{"formula": "SrS (strontium sulfide)", "sg": "P6_3/mmc, No. 194", "xc": "PBEsol", "remark": "without LO-TO splitting", "highest phonon wavenumber at q = 0 (without LO–TO splitting) [cm^-1]": 249}
{"formula": "α-rhombohedral boron", "xc": "r2SCAN+D4", "remark": "without LO-TO splitting", "highest phonon wavenumber at q = 0 (without LO–TO splitting) [cm^-1]": 1201}
{"formula": "AlGaSc", "sg": "P-6m2, No. 187", "xc": "PBEsol", "remark": "without LO-TO splitting", "highest phonon wavenumber at q = 0 (without LO–TO splitting) [cm^-1]": 337}
{"formula": "ordered TaMoGe0.5Si0.5", "sg": "P4mm, No. 99", "xc": "HSE06", "remark": "without LO-TO splitting", "highest phonon wavenumber at q = 0 (without LO–TO splitting) [cm^-1]": 408}
{"formula": "hcp cadmium", "case": "-2.25% uniaxial strain along [11-20], other dimensions held", "xc": "r2SCAN", "remark": "without LO-TO splitting", "highest phonon wavenumber at q = 0 (without LO–TO splitting) [cm^-1]": 91}
{"formula": "ordered In0.5Al0.5P0.75Sb0.25", "sg": "R3m, No. 160", "xc": "PBEsol", "remark": "without LO-TO splitting", "highest phonon wavenumber at q = 0 (without LO–TO splitting) [cm^-1]": 428}
{"formula": "InCoMn2", "sg": "F-43m, No. 216", "case": "-1.5% biaxial strain in the (111) plane", "xc": "HISS", "remark": "not the ground state; doubtful; without LO-TO splitting", "highest phonon wavenumber at q = 0 (without LO–TO splitting) [cm^-1]": 223}
{"formula": "ordered Hf0.5Zr0.5S1.5Se0.5", "sg": "Pm, No. 6", "case": "-2% uniaxial strain along [001]", "xc": "HSE06+D3", "remark": "without LO-TO splitting", "highest phonon wavenumber at q = 0 (without LO–TO splitting) [cm^-1]": 330}